Computed values

Ca-Y-Sn compound CaYSn₂ [#123], La-on-Y substitution, La doping level: 10%; r²SCAN; N(E) within ~0.4 eV of EF 0.570 states/eV per atom
Pu-Ni compound PuNi₅ [#191], Au-on-Ni substitution (6-fold site), substitution level 1/30; DFT-LDA; N(E) within ~0.4 eV of EF 1.938 states/eV per atom; spin polarization P close to the Fermi level 68.69 %; total magnetic moment per cell 19.36 μ_B; maximum atom-resolved spin moment 4.308 μ_B
scandium bismuth telluride Sc₅BiTe₄ [#12], S-on-Te substitution (site 1 of 2), substitution level 1/12; HSE; N(E) within ~0.4 eV of EF 0.406 states/eV per atom
tantalum niobium vanadium oxide TaNbV₂O₆ [#146], W-on-vanadium substitution (site 1 of 2), substitution level 1/8; HSE; N(E) within ~0.4 eV of EF 0.035 states/eV per atom; spin polarization P close to the Fermi level -52.43 %; total magnetic moment per cell 15 μ_B; maximum atom-resolved spin moment 2.269 μ_B
tungsten boride W₃B₂ [#127], P-on-B substitution, substitution level 1/12; SG4; N(E) within ~0.4 eV of EF 0.466 states/eV per atom
Ti-Nb compound Ti₃Nb₁₃ [#38]; r²SCAN; N(E) within ~0.4 eV of EF 1.444 states/eV per atom
Mg-Ag-Ga compound Mg₄Ag₃Ga [#123], Sn-on-Mg substitution (8-fold site), substitution level 1/16; GGA-PBEsol (remark: doubtful); N(E) within ~0.4 eV of EF 0.322 states/eV per atom
TiAl7 [C2/m], neutral Ti interstitial, 32-atom cell; SCAN+rVV10; N(E) within ~0.4 eV of EF 0.467 states/eV per atom
Hf-Ir-Pt compound Hf₁₂IrPt₃ [#202]; r²SCAN; N(E) within ~0.4 eV of EF 1.013 states/eV per atom; ΔE_mix vs. Pm3̄n Hf₃Pt and Pm3̄n Hf₃Ir 0.302 meV per atom
SrCu2SnSb2 [P-3m1], neutral Cu vacancy, 24-atom cell; HSE; N(E) within ~0.4 eV of EF 0.193 states/eV per atom
chromium nickel boride Cr₂NiB₂ [#127], N-on-B substitution, substitution level 1/16; GGA-PBEsol; N(E) within ~0.4 eV of EF 0.751 states/eV per atom
Mg-Ni-Cu compound Mg₄NiCu₂ [#166]; GGA-PBEsol; N(E) within ~0.4 eV of EF 0.391 states/eV per atom
Sc-Ag-Cu-Al compound Sc₄Ag₂CuAl [#166], neutral Ag on the Sc site (8-fold site), supercell size: 32 atoms; WC; N(E) within ~0.4 eV of EF 0.868 states/eV per atom
Sb₃AsAg₄Se₈ [#166]; r²SCAN; N(E) within ~0.4 eV of EF 0.141 states/eV per atom; ΔE_mix vs. R3̄m SbAgSe₂ and R3̄m AsAgSe₂ 8.059 meV per atom
Pd-Al compound Pd₅Al₃ [#55], Sn-on-Al substitution (8-fold site), substitution level 1/12; DFT-LDA; N(E) within ~0.4 eV of EF 0.351 states/eV per atom
Bi₄SO₃Te₂ [#21]; PBEsol+D3(BJ); N(E) within ~0.4 eV of EF 0.133 states/eV per atom
NbRh [P4/mmm], In substituting for Nb, 1 in 16; HSE; N(E) within ~0.4 eV of EF 0.671 states/eV per atom
tantalum tungsten molybdenum sulfide TaWMo₂S₈ [#6], neutral missing S atom (site 4 of 8), supercell size: 24 atoms; HSE06+D3(BJ); N(E) within ~0.4 eV of EF 0.193 states/eV per atom
MgY3Sc3Se8 [R-3m], neutral Y vacancy, 30-atom cell; DFT-LDA; N(E) within ~0.4 eV of EF 0.285 states/eV per atom
θ-Al₂Cu [#140], Na-on-Al substitution, Na doping level: 25%; DFT-LDA; N(E) within ~0.4 eV of EF 0.334 states/eV per atom
Ti-Ta-Ni-Pt compound TiTa₅NiPt [#25]; HSE; N(E) within ~0.4 eV of EF 0.516 states/eV per atom; G_VRH 113.8 GPa; isotropic Young's modulus in the Voigt–Reuss–Hill (VRH) scheme 291.1 GPa; frequency of the highest optical mode at Γ in the computed cell 358.7 cm⁻¹; ΔE_mix vs. P4̄m2 TiTa₅Pt₂ and P4̄m2 TiTa₅Ni₂ 4.675 meV per atom; Voigt-Reuss-Hill Poisson ratio ν_VRH 0.280
calcium cobalt arsenide CaCo₆As₄ [#187], Fe-on-Co substitution (11-fold site), substitution level 1/18; HSE12s; N(E) within ~0.4 eV of EF 0.170 states/eV per atom; spin polarization P close to the Fermi level 72.18 %; total magnetic moment per cell 35 μ_B; maximum atom-resolved spin moment 3.322 μ_B
Nb₄AsP₃ [#8], Si-on-As substitution (site 2 of 2), substitution level 1/4; GGA-PBEsol; N(E) within ~0.4 eV of EF 0.371 states/eV per atom
Au-Ag-Bi compound Au₄Ag₃Bi [#51], Cd-on-Au substitution (site 1 of 2), substitution level 1/16; HSE; N(E) within ~0.4 eV of EF 0.239 states/eV per atom